Calculated properties

r2SCAN+U gives NiScO3 (C2/m) an average volume per atom of 11.7 A^3/atom.
r²SCAN predicts that Ra3AsAtI2 (Pmmm) has an average volume per atom of 52.2 A^3/atom.